r²SCAN on r²SCAN+rVV10 geometries predicts that a surface Hf atom (bonded to 6 O, and to O of the adsorbate; 1.5 Å below the adsorbate-free surface's top heavy atom) beside intact adsorbed AlMe2(OiPr) on hydroxylated monoclinic HfO2(-111), with 2.3 terminal OH and 2.3 bridging OH per nm² (coverage 0.76 per nm²) has a ground-state QTAIM charge of Hf of 2.68 e and a Hf Bader charge (core-hole state, incl. hole charge) of 2.83 e.